First-principles data

According to r²SCAN, BaO11Ta2V2 in Cm, #8 has an E_form of -2.99 eV/atom.
According to r2SCAN+rVV10, BeV2O6 in C2/c has an E_form of -2.60 eV/atom.
At the r²SCAN level, Ca4Ga3Si5 in Fmm2, #42 shows an E_form of -0.48 eV/atom.
At the r2SCAN+rVV10 level, As2AuCuNa4 in C2/m, #12 shows an E_form of -0.51 eV/atom.
According to r2SCAN+rVV10, PbP2N4 in Cm has an E_form of -0.40 eV/atom.
According to HSE06, ordered Ba0.5Sr0.5O in I41/amd, #141 has an E_form of -2.63 eV/atom.
According to r2SCAN+rVV10, Cu5K2P3 in R3m, #160 has an E_form of -0.27 eV/atom.
According to r2SCAN+rVV10, SbZr3 in I-42m, #121 has an E_form of -0.57 eV/atom.